First-principles data

Mg2ScCl6 (P-1) by r2SCAN+rVV10 -> electron mass (along b) 3.3 m_e, electron mass (at 14° from [10−1]) 34 m_e
Ga₈Ag₂Cu₃ (P2/m) by DFT-r2SCAN -> states at the Fermi level per eV per atom of its element (Cu 3d) 0.10, states at the Fermi level per eV per atom of its element (Ag 4d) 0.072, states at the Fermi level per eV per atom of its element (Ga 4s) 0.091, states at the Fermi level per eV per atom of its element (Ga 4p) 0.30
Li2TlBr3 (P-4m2) by r2SCAN+rVV10 -> distance to the next valence band 0.32 eV
AlCrB (Cmcm) by DFT-r2SCAN -> elastic constant (C11) 386 GPa, elastic constant (C12) 133 GPa, elastic constant (C13) 113 GPa, elastic constant (C22) 294 GPa, elastic constant (C23) 128 GPa, elastic constant (C33) 441 GPa